DFT results

Formula  Space group  System  Functional  Calculated smallest direct gap [eV]
Cu4GeS8SiZn2  C2  +1% axial strain in the [010] direction  r2SCAN  1.259